Simulation summary

Cd2Te3O8 (No. 15) by HSE → theoretical bandgap energy 4.71 eV
Pt4Li3Ge (No. 166), spin-orbit: if heavy by Ziman's formula (on r²SCAN's electron-phonon coupling, with PBEsol's spin-orbit correction) → phonon-limited TCR at room temperature (r2SCAN, including any SOC correction) 0.366 % per K
Ni10Ge3O16 (No. 166), temperature: 300 by Boltzmann equation in the hybrid HSE06 → average frequency-normalised phonon broadening at room temperature at the HSE06 level 1.5 %, relative coherence contribution to the lattice thermal conductivity at room temperature (HSE06) 4.00 %
GaSe3 (No. 2), temperature: 900, bands: hse06, carriers: holes, doping: 19 by perturbation theory (r²SCAN) → electronic dielectric constant supplied to AMSET 6.8
(311) Ir2ZnSe4 surface (No. 227) by r²SCAN+rVV10 (remark: may be polar) → surface energy σ 1.16 J/m2
Al3MgNOF12 (No. 25) by r²SCAN+rVV10 → average volume per atom 11.4 Å^3/atom
TiSnO3 (P6322) by r²SCAN → average volume per atom 16.1 Å^3/atom
(10-14) V2Ni4O9 surface (No. 165) by r²SCAN+U → valence band maximum below the vacuum level 6.29 eV
Al2CuAgTe4 (No. 82) by ensemble Monte Carlo (on r²SCAN's valleys corrected by HSE06) → electron v_d (100 kV/cm) 0.60 10⁷ cm/s
Hf6Po2S (No. 164) by r²SCAN → magnetic moment 0.00 Bohr magnetons per atom
(001) MgAgCs3Se2I2 surface (No. 119) by r²SCAN → surface energy σ 0.25 J/m2
Al2SiSe (No. 122) by HSE → theoretical direct gap E_g^dir 1.95 eV